Computed values

* Ca2AgSn (P4/mmm, no. 123): PET-OMAD-S (machine-learned potential) C44 31.16 GPa, Poisson's ratio (Hill) 0.281, polycrystalline longitudinal sound velocity 3.632 km s⁻¹, speed of sound (shear waves, polycrystal) 2.003 km s⁻¹, θ_D^el 225.7 K
* SbAsOS2 (Cmc2_1, no. 36): r2SCAN+D3(BJ) directional harmonic mean hole mass ⟨1/m_h*⟩⁻¹ 0.592 mₑ, ω_max(Γ) of the simulation cell 741.8 1/cm
* Ca2MnO2Cl2 (I4/mmm): hybrid DFT (HSE06) magnetic moment per atom 0.71 μB/atom
* Ca2NbN3 (C2/c, no. 15): r2SCAN+D3(BJ)-ATM lowest zone-center optical phonon frequency (negative if imaginary) 47.91 1/cm, direction-averaged optical dielectric constant 6.123, n_∞ (orientational average) 2.474
* Ta2CuCS2 (P3m1, no. 156): DFT (r2SCAN) ab-plane electron-phonon resistivity at 300 K 36.90 μΩ-cm, c-axis ρ_e-ph at 300 K 278.3 μΩ-cm, EPC constant λ 0.576, electron mean free path at 300 K 4.043 nm
* Cs2GeSeTe (P2_1/m, no. 11): DD-RSH-CAM calculated E_gap 1.80 eV
* Sc2MoZn5 (I4mm, no. 107): AM05 (remark: doubtful: it includes the strain energy of another functional's geometry) enthalpy of formation -0.12 eV atom⁻¹
* Mg2ScAl3O8 (R-3m, no. 166): PET-MAD-S 1.6 (machine-learned potential) volume per atom 10.0 Å³ per atom
* ordered AgBr0.2I0.8 (I4/mmm, no. 139): DFT (r2SCAN) calculated E_gap 1.22 eV
* GaAl2BAs4 (R3m, no. 160): DFT (r2SCAN) directional harmonic mean hole mass ⟨1/m_h*⟩⁻¹ 0.170 mₑ
* Sr4CoAu (P4/mmm, no. 123): MACE-MPA-0 (machine-learned potential) (remark: without LO-TO splitting) highest optical phonon frequency at Γ 121 1/cm
* TiCr5 (C2/m, no. 12): HSEsol calculated E_gap 0.00 eV
* BiTlSe3 (R3m, no. 160), lattice fixed to that of BiInSe3: rVV10 (remark: without LO-TO splitting) highest optical phonon frequency at Γ 165 1/cm
* InAl4N2As3 (I-4m2, no. 119), lattice fixed to that of GaAl4N2As3: rVV10 density of states N(E) averaged over approximately E_F ± 0.2 eV 0.122 states/eV per atom
* zinc-blende AlP (F-43m): DFT-PBEsol ω_max(Γ) of the simulation cell 434.1 1/cm
* ZrPtPd2 (P4/mmm): vdW-DF2 (remark: doubtful: the average over energy may be far from the value at the Fermi level itself, and can even change the other way) density of states N(E) averaged over approximately E_F ± 0.2 eV 0.453 states/eV per atom, average Fermi velocity 2.380 10⁵ m/s
* IrIn6 (P4/mmm, no. 123), under an applied pressure of 4 GPa: DFT (LDA) volume per atom 21.8 Å³ per atom
* MgMoSe4 (C2/c, no. 15), biaxially strained by +1.5% in the (010) plane: r2SCAN+rVV10 lowest zone-center optical phonon frequency (negative if imaginary) -43.12 1/cm
* zinc-blende ZnO, -0.8% uniaxial deformation along [110]: DD-RSH-CAM calculated E_gap 3.75 eV [experiment: unstrained ZnO (zinc blende, F-43m): band gap = 3.27 eV]
* GdHAt2 (P6_3/mmc, no. 194): HSE06+D3(BJ) largest atomic spin magnetic moment 6.933 Bohr magnetons
* Ra2ZrSnO6 (Fm-3m, no. 225): DFT (r2SCAN) conduction-band effective mass 0.45 mₑ
* LaPdAl (P-6m2): DFT (r2SCAN) enthalpy of formation -0.75 eV atom⁻¹
* La2CuPS5 (Ima2): hybrid DFT (HSE06) volume per atom 20.9 Å³ per atom
* Ta2V3 (Fmmm, no. 69), under an applied pressure of 12 GPa: HSE12s density of states N(E) averaged over approximately E_F ± 0.2 eV 0.923 states/eV per atom
* hexagonal MoP, +1.6% uniaxial deformation along [1-100]: hybrid DFT (HSE06) density of states N(E) averaged over approximately E_F ± 0.2 eV 0.300 states/eV per atom, average Fermi velocity 7.649 10⁵ m/s, energy relative to the unstrained structure 3.742 meV atom⁻¹, axial stress under uniaxial loading (tensile positive) 5.245 GPa
* SnSi2 (P3m1, no. 156), biaxially strained by +2.4% in the (0001) plane: DFT (r2SCAN) volume per atom 25.7 Å³ per atom
* TaRu5Si4 (P4/mmm, no. 123), biaxially strained by -0.75% in the (110) plane: hybrid DFT (HSE06) (remark: doubtful) energy relative to the unstrained structure 1.630 meV atom⁻¹
* 1T-HfSe2 (P-3m1, no. 164), -1% uniaxial deformation along [11-20]: r2SCAN+D3(BJ) energy relative to the unstrained structure 1.011 meV atom⁻¹, axial stress under uniaxial loading (tensile positive) -1.242 GPa
* ZnCu5 (P4/mmm, no. 123): SG4 volume per atom 11.7 Å³ per atom
* CsBC (P-6m2, no. 187): MN12-SX calculated E_gap 0.00 eV
* MgV2S6 (C2/m), -3% biaxial strain in the (001) plane: DFT (r2SCAN) volume per atom 22.3 Å³ per atom
* KLi4NBr2 (R-3m, no. 166): DFT-PBEsol (remark: doubtful) static ε_r 9.9